Within PBEsol, UCu2P2 [P-3m1] (+0.75% biaxial strain in the (10-10) plane) is found to have a lattice constant c of 6.359 Å, a theoretical density of 8.701 g cm⁻³, a ⟨dNN⟩ of 2.410 Å, a minimum first-shell distance around Cu of 2.323 Å, a longest Cu–X distance (X = first-shell neighbor) of 2.374 Å and an out-of-plane strain normal to (10-10) of -0.604 %. Within r²SCAN, SrCu [P6_3/mmc, No. 194] is found to have a formation enthalpy of -0.08 eV/atom.